Calculated properties

Task: estimate the rev-vdW-DF2 result for the CH₂CHCO + O → CHCHCO + OH reaction with all species adsorbed on Rh(111) (remark: not checked against measurements).
Answer: ΔE_rxn (species adsorbed separately) 0.27 eV

Q: What does r²SCAN+rVV10//rev-vdW-DF2 give for dissociation of adsorbed HN(CH₃)₂ into adsorbed N(CH₃)₂ and an adsorbed H atom on Si-terminated IrSi(011) (axes b < a < c) (remark: not checked against measurements)?
A: The ΔE_rxn (species adsorbed separately) is 0.17 eV.

Q: What does a mean-field microkinetic model on r²SCAN+rVV10//rev-vdW-DF2 (worse than guessing on published processes) give for thermal ALD growth of RuSi by alternating exposure of Ru/Si-terminated CsCl-type RuSi(110) to RuH₂(PF₃)₄ and then Si₃H₈ (doses: 10 Pa for 2 s then 100 Pa for 10 s, with 5 s purges) (remark: this model missed its lab check; growth from the precursor alone may be false; no growth of RuSi; that may be false, as this functional puts deposition too far uphill; not yet steady)?
A: The net Ru deposition per ALD cycle at 200 °C is 0.15 atoms/nm² and the net Si deposition per ALD cycle at 200 °C is 0.22 atoms/nm².

Task: estimate the HSE06 on r²SCAN geometries result for a Ga atom (bonded to 4 O at 1.84 to 1.90 Å) in amorphous In-Ga-Zn oxide (In:Ga:Zn = 1:3:2) (defect-free, quenched sample 1) (remark: such values missed their lab check; a learned potential made the glass).
Answer: ⁷¹Ga quadrupole coupling C_Q (eQV_zz/h) 12.2 MHz

Q: What does RPBE//rev-vdW-DF2 give for the reaction PhEt* → cyclo[C(CH2CH2)CHCHCHCHCH]* + H* on Ru(10-15) (PhEt: ethylbenzene) (remark: not checked against measurements)?
A: The ΔE_rxn (species adsorbed separately) is -0.30 eV.

Q: What does r2SCAN meta-GGA give for an aluminum interstitial defect (Alᵢ) in alpha-Si₃N₄ (P31c, No. 159) (remark: the spin is unsure; a lower state may be missing)?
A: The number of unpaired electrons (q = +3) is 0.0, the number of unpaired electrons (q = +2) is 1, the number of unpaired electrons (q = -2) is 1, the number of unpaired electrons (q = -3) is 0.0, the local magnetic moment on the Al atom in charge state +2, within its PAW sphere is 0.28 μB and the local magnetic moment on the Al atom in charge state -2, within its PAW sphere is 0.00 μB.

Q: What does r²SCAN-D4//ωB97X-D3(BJ) give for dissociative electron attachment to gas-phase MoOS₂ yielding MoS₂⁻ + O (remark: not checked against measurements)?
A: The thermochemical onset at 0 K is 3.49 eV.

Task: estimate the DFT-LDA result for polar orthorhombic (Pca21) Hf0.5Zr0.5O2 with Y on 3.12% of the cation sites and H on 1.56% of the anion sites (stress-free, one quasi-random Zr16Hf15YO63H cell) (remark: not checked against measurements).
Answer: Hill bulk modulus, BH 229 GPa and G_VRH 112 GPa

Task: estimate the rev-vdW-DF2 result for an adlayer of SiF on Ir(111) (1.03 nm² cell) (remark: at best metastable in rev-vdW-DF2; lies above a mixture of thinner and denser layers in rev-vdW-DF2).
Answer: Φ at 13.6 adsorbates per nm² 6.15 eV and mean Bader charge per adsorbate at 13.6 per nm² 0.80 e

Task: estimate the r²SCAN+rVV10 result for the band of the O-H stretch of hydrogen-bonded OH bonded to two Hf (the 2nd highest in wavenumber of 3 such; one mode per cell) at the reacting site after the step (O)2HfCl2* + H2O → (O)2HfCl(OH)* + HCl (earlier: HfCl4 binds at O-H and loses Cl as HCl, then the grafted group loses Cl as HCl to another O-H) on hydroxylated (1̄11)-oriented monoclinic HfO₂ surface with 2.3 × 10¹⁴ terminal and 2.3 × 10¹⁴ bridging OH per cm² (cell area 1.3 nm²) (remark: such values missed their lab check in r2SCAN+rVV10; the product may have lower forms; rough for a hydrogen-bonded group).
Answer: 0→1 transition wavenumber (Morse oscillator estimate) 2860 cm-1

Q: What does RPBE on rescaled rev-vdW-DF2 geometries give for Sb in place of one Ti atom 1.8 Å below the Si-terminated C54-TiSi2(111) surface (axes a < b < c, Sb relaxes off the site) (remark: the same calculation in rev-vdW-DF2 missed its lab check on pure metals; the clean surface is partly reconstructed)?
A: The E_form(Sb_Ti) with respect to SbH₃(g) − 3/2 H₂(g) and solid Ti is 1.74 eV and the segregation energy relative to the equivalent site 4.7 Å below the surface (negative if this site is favored) is -2.20 eV.

Q: What does r²SCAN-D4/SMD//B3LYP-D4 give for the aqueous cleavage of the In-Sb bond of In(OH)2(H2O)-SbH2 (a cluster model of InSb) by HCl (3 further explicit waters, etchant at 1 mol/L, its parts already together, a path on which the metal first binds the new group) (remark: this method missed its lab check; includes the metal's uptake of water; the metal may hold too few waters)?
A: The G(reactant complex) − G(separated reactants) at 25 °C is -52.5 kJ mol⁻¹, the Gibbs free energy of the first transition state (In-Cl bond formation) relative to the separated reactants at 25 °C is -40.3 kJ mol⁻¹, the Gibbs free energy at 25 °C of intermediate Int1 (after the metal binds a new ligand other than water, before bond cleavage) referenced to the infinitely separated reactants is -76.2 kJ mol⁻¹, the Gibbs free energy of TS2 (3 H transfers) relative to the separated reactants at 25 °C is 49.2 kJ mol⁻¹, the ΔG(separated reactants → Int2) at 25 °C, with the bond still intact and a new ligand other than water on the metal is 5.4 kJ mol⁻¹ and the G(product complex) − G(separated reactants) at 25 °C is -5.7 kJ mol⁻¹.

Task: estimate the r2SCAN meta-GGA result for an H atom (of a hydroxyl; nearest O at 0.985 and 1.85 Å; its O has Zn at 1.99 Å (which has 4 O), In at 2.12 Å (6 O), In at 2.55 Å (6 O)) at interstitial H (charge +1; as a hydroxyl; nearest metals Zn at 2.5 Å, Zn at 2.7 Å, Ga at 2.8 Å, In at 2.8 Å and In at 2.9 Å) in amorphous 2:2:1 indium-gallium-zinc oxide (remark: such values missed their lab check, which had only other elements; a learned potential made the glass).
Answer: ²H quadrupole coupling constant C_Q 0.235 MHz and quadrupolar asymmetry 0.04

Task: estimate the PBE0-D3(BJ)//ωB97X-D3(BJ) result for gaseous Ge(SiH3) (name: (silyl)germanium) (remark: not checked against measurements).
Answer: first vertical ionization energy 7.66 eV, adiabatic ionization energy (AIE) 7.56 eV, vertical EA 1.56 eV, adiabatic EA 1.69 eV and VDE of the anion 1.76 eV

Task: estimate the rev-vdW-DF2 result for an adlayer of NH on Ni-terminated δ-Ni2Si(100) (axes b < a < c) (1.05 nm² cell).
Answer: Φ at 7.6 adsorbates per nm² 3.93 eV and mean Bader charge per adsorbate at 7.6 per nm² -1.15 e

Q: What does HSE06 hybrid DFT give for monoclinic ZrO₂ (P21/c) alloyed with Ga and Nb at 3.12% and 3.12% of the metal sites, respectively (relaxed lattice parameters and positions (zero stress), one Zr₃₀GaNbO₆₄ SQS, no configurational averaging) (remark: not checked against measurements)?
A: The smallest of the three pseudocubic lattice parameters is 5.136 Å, the pseudocubic lattice parameter bpc, with apc ≤ bpc ≤ cpc is 5.174 Å and the longest edge of the pseudocubic cell is 5.326 Å.

Q: What does ωB97M-V//ωB97X-D3(BJ) give for the gas-phase dissociation TiCpBr → TiBr + Cp (remark: not checked against measurements)?
A: The bond dissociation energy at 0 K is 4.63 eV.

Task: estimate the scalar-relativistic LDA result for an isolated pair of neutral O and Co atoms (lowest electronic state found, relative to the separate atoms) (remark: not checked against measurements).
Answer: potential energy of interaction with the atoms 0.4 Å apart 860.3 eV, potential energy of interaction with the atoms 0.45 Å apart 597.1 eV, potential energy of interaction with the atoms 0.5 Å apart 416.1 eV, potential energy of interaction with the atoms 0.6 Å apart 209.9 eV, potential energy of interaction with the atoms 0.7 Å apart 111.6 eV and potential energy of interaction with the atoms 0.8 Å apart 61.44 eV

Q: What does PBEsol on r²SCAN geometries give for the extrinsic-type stacking fault on the (0001) plane of AlN (P6₃mc, No. 186)?
A: The change in electron potential energy across the fault in the direction of the cation face is -0.820 eV.

Task: estimate the transition-state theory on rev-vdW-DF2//r²SCAN+rVV10 result for the reaction CH3S* → CH3* + S* at a full inhibitor layer of methanethiol (bound by MeSH → CH3S* + ½ H2; 6.1 per nm²) on clean copper (111) surface (1.48 nm² supercell) (remark: r2SCAN+rVV10 missed its lab check on layers' densities and losses; other bonds change too; the product can fall back, so it assumes a further step that takes 1 s; the products may lie far above their lowest places).
Answer: base-10 logarithm of the per-site net rate in s⁻¹ at 150 °C, assuming no competing reactions -6.7, base-10 logarithm of the per-site net rate in s⁻¹ at 250 °C, assuming no competing reactions -5.4, base-10 logarithm of the per-site net rate in s⁻¹ at 350 °C, assuming no competing reactions -4.5 and base-10 logarithm of the per-site net rate in s⁻¹ at 450 °C, assuming no competing reactions -3.9

Task: estimate the TASK result for V_O near the a-Al₂O₃/β-Ga₂O₃(2̄01) interface (distance to interface 2 = 1.0 Å, in a-Al₂O₃, Al coordination number 3) (remark: one site in one model; shallow levels aren't counted; a lower structure may be missing).
Answer: stable charge with the Fermi level at the VBM of β-Ga2O3 2 e and stable charge with the Fermi level at the CBM of β-Ga2O3 0.00 e

Q: What does TASK give for oxygen vacancy (V_O) close to the interface between amorphous Al₂O₃ and amorphous InGa₃Zn₂O₈ (0.4 Å from interface 2 on the amorphous Al₂O₃ side) (remark: one site in one model; one charge is only metastable; includes a wider rearrangement of the stack; a lower structure may be missing; the same calculation in HSE06 missed its lab check)?
A: The +2/+1 CTL referenced to the VBM of amorphous InGa₃Zn₂O₈ is 3.63 eV.

Task: estimate the r²SCAN+rVV10 result for a freestanding (110)-oriented tetragonal Hf₀.₅Zr₀.₅O₂ (P42/nmc) thin film with a thickness of 4 cation layers (cations ordered in alternating Hf and Zr planes, 2 H₂O added to each face of the 26 Å² surface cell, Miller indices for a 3.6 × 3.6 × 5.2 Å cell) (remark: not checked against measurements).
Answer: average cation Bader charge in cation layer 1 from the surface (averaged over both surfaces) 2.71 e and average cation Bader charge in cation layer 2 from the surface (averaged over both surfaces) 2.67 e

Task: estimate the transition-state theory on r²SCAN+rVV10 result for the reaction Si-C + NH3 → Si-NH2 + H-C of one molecule with one Si-C bond in amorphous SiBCN with 8 at.% H (Si₂₈B₂₄N₅₄C₈H₁₀ model) (single typical site: bond length 1.81 Å, Si under attack with 2 N and 2 C neighbors, departing C with 2 B and 2 Si neighbors and angles to the bond of 81°, 104° and 132°) (remark: not checked against measurements; the glass is a bond-switching model; other bonds change too; this glass's gap and easiest reactions may be those of defects; may be several orders of magnitude too high; the attacked bond doesn't fully break; no tunnelling or back reaction).
Answer: log₁₀ of the elementary-step rate constant in s⁻¹ once the molecule has reached the bond, at 25 °C -54.5 and log10 per-bond rate (s⁻¹, equilibrated with 1 bar of gas, 25 °C) -54.5